Simulation summary

α-Al2O3 (R-3c), Mg on Al's site next to Si on Al's site, charge +1, spin 1/2, about C1 symmetry, nucleus: O with 3 Al at 1.87 to 2.05 Å and 1 Mg at 2.33 Å, with the most spin by r2SCAN on HSE06 geometries (remark: in a test radical the isotropic part was over 25% off the all-electron value) → isotropic hyperfine parameter a for ¹⁷O -78.0 MHz, ¹⁷O anisotropic hfi parameter (A∥ − a)/2 -92.3 MHz
monoclinic HfO2 (P21/c), Sn on Hf's site next to interstitial Cu, charge +2, spin 1/2, about C1 symmetry, nucleus: O with 1 Cu at 1.90 Å and 3 Hf at 2.13 to 2.20 Å, 1.9 Å from the atom with the most spin by DD-PBE0 on HSE06 geometries → isotropic hyperfine parameter a for ¹⁷O -31.2 MHz, ¹⁷O anisotropic hfi parameter (A∥ − a)/2 -16.5 MHz, ¹⁷O C_Q -3.30 MHz, spin-up minus spin-down electron count in the atom's Voronoi cell 0.090 electrons
tetragonal HfSiO4 (hafnium(IV) silicate) (I4_1/amd, #141), complex of P replacing Si and Ti replacing Hf (PSi–TiHf), charge 0, spin 1/2, about C2v symmetry, nucleus: O with 1 Si at 1.62 Å, 1 Hf at 2.10 Å and 1 Ti at 2.14 Å, 2.14 Å from the atom with the most spin, mean of 2 alike by PBEsol on HSE06 geometries → isotropic hyperfine parameter a for ¹⁷O 2.44 MHz, ¹⁷O anisotropic hfi parameter (A∥ − a)/2 -1.75 MHz, spin-up minus spin-down electron count in the atom's Voronoi cell 0.010 electrons
monoclinic zirconium(IV) oxide, complex of Ge replacing Zr and the F interstitial (Ge_Zr–F_i), charge 0, spin 1/2, about C1 symmetry, nucleus: O with 3 Zr at 2.06 to 2.14 Å, 2.49 Å from the atom with the most spin by r2SCAN on HSE06 geometries (remark: a lower, rearranged state exists; in a test radical the isotropic part was over 25% off the all-electron value) → isotropic hyperfine parameter a for ¹⁷O -8.96 MHz, ¹⁷O anisotropic hfi parameter (A∥ − a)/2 -7.54 MHz
monoclinic gallium sesquioxide, complex of Ca replacing Ga and Zn replacing Ga (CaGa–ZnGa), charge -1, spin 1/2, on the Ga site with 4 O at a mean 1.84 Å and the Ga site with 6 O at a mean 2.00 Å, about C1 symmetry, nucleus: O with 3 Ga at 1.86 to 1.98 Å, 2.98 Å from the atom with the most spin by HSE06 → isotropic hyperfine parameter a for ¹⁷O -2.63 MHz, ¹⁷O anisotropic hfi parameter (A∥ − a)/2 -4.36 MHz, ¹⁷O C_Q 5.60 MHz, asymmetry parameter η 0.12, spin-up minus spin-down electron count in the atom's Voronoi cell 0.022 electrons, s-orbital spin population in the atom's PAW sphere 0.001 electrons
rutile GeO2 (P42/mnm), Ga on Ge's site next to Ga on Ge's site, charge 0, spin 1, about Cs symmetry, nucleus: O with 1 Ge at 1.93 Å and 2 Ga at 2.04 to 2.06 Å, with the most spin by PBEsol on HSE06 geometries (remark: not a gapped ground state in this method) → isotropic hyperfine parameter a for ¹⁷O -9.69 MHz, ¹⁷O anisotropic hfi parameter (A∥ − a)/2 -36.9 MHz, ¹⁷O C_Q -3.95 MHz, spin-up minus spin-down electron count in the atom's Voronoi cell 0.498 electrons
anatase titanium(IV) oxide (I4_1/amd, #141), Cr replacing Ti (CrTi), charge 0, spin 1, about C2v symmetry, nucleus: O with 1 Cr at 1.89 Å and 2 Ti at 1.95 to 1.99 Å, 1.89 Å from the atom with the most spin, mean of 2 alike by PBEsol on HSE06 geometries → isotropic hyperfine parameter a for ¹⁷O 3.46 MHz, ¹⁷O anisotropic hfi parameter (A∥ − a)/2 -2.73 MHz, ¹⁷O C_Q -2.91 MHz, spin-up minus spin-down electron count in the atom's Voronoi cell 0.003 electrons
rock-salt magnesium monoxide, complex of B replacing Mg and F replacing O (BMg–FO), charge -1, spin 1/2, about Cs symmetry, nucleus: O with 5 Mg at 1.95 to 2.05 Å, 2.82 Å from the atom with the most spin by HSE06 → isotropic hyperfine parameter a for ¹⁷O -49.0 MHz, ¹⁷O anisotropic hfi parameter (A∥ − a)/2 -5.53 MHz, ¹⁷O C_Q 1.89 MHz, asymmetry parameter η 0.04, spin-up minus spin-down electron count in the atom's Voronoi cell 0.050 electrons, s-orbital spin population in the atom's PAW sphere 0.005 electrons
alpha-quartz silicon(IV) oxide, complex of P replacing Si and S replacing O (PSi–SO), charge 0, spin 1/2, about C1 symmetry, nucleus: O with 1 P at 1.59 Å and 1 Si at 1.63 Å, 1.59 Å from the atom with the most spin by PBEsol on HSE06 geometries (remark: this charge is never the stable one) → isotropic hyperfine parameter a for ¹⁷O -27.0 MHz, ¹⁷O anisotropic hfi parameter (A∥ − a)/2 -2.26 MHz, ¹⁷O C_Q -7.22 MHz, spin-up minus spin-down electron count in the atom's Voronoi cell 0.016 electrons
HfZrO4 (hafnium zirconate) (Pc, #7), complex of Si replacing Hf and Si replacing Hf (SiHf–SiHf), polar orthorhombic phase, Hf and Zr in alternate (001) planes, charge -1, spin 1/2, about C1 symmetry, nucleus: O with 2 Zr at 2.09 to 2.31 Å and 2 Hf at 2.18 to 2.27 Å, 3.91 Å from the atom with the most spin by HSE06 (remark: this charge is never the stable one) → isotropic hyperfine parameter a for ¹⁷O -4.55 MHz, ¹⁷O anisotropic hfi parameter (A∥ − a)/2 -1.25 MHz, ¹⁷O C_Q -1.15 MHz, asymmetry parameter η 0.84, spin-up minus spin-down electron count in the atom's Voronoi cell 0.018 electrons, s-orbital spin population in the atom's PAW sphere 0.001 electrons